| Compound | Space group | System | Theory | Remark | ¹⁷⁷Hf isotropic hyperfine parameter a_iso [MHz] | Axial part (A∥ − A_iso)/2 of the ¹⁷⁷Hf hyperfine tensor [MHz] |
|---|---|---|---|---|---|---|
| HfZrO4 | Pc | Al on Hf's site next to Sc on Hf's site, polar orthorhombic phase, Hf and Zr in alternate (001) planes, charge -1, spin 1/2, about C1 symmetry, nucleus: Hf with 7 O at 2.03 to 2.31 Å, 4.81 Å from the atom with the most spin | r2SCAN on HSE06 geometries | this charge is never the stable one; the isotropic part lacks core polarization | 3.18 | 0.58 |
| monoclinic hafnium dioxide | - | Lu_Hf–S_O complex, charge 0, spin 1/2, on the O site with 3 Hf at a mean 2.08 Å, about C1 symmetry, nucleus: Hf with 6 O at 2.05 to 2.23 Å and 1 S at 2.44 Å, 2.44 Å from the atom with the most spin | DD-PBE0 on HSE06 geometries | this charge is never the stable one; the isotropic part lacks core polarization | 7.25 | 2.86 |